2H-MoSe2, Br_Se by HSE (remark: this method missed its lab check) → highest stable defect charge state 1 e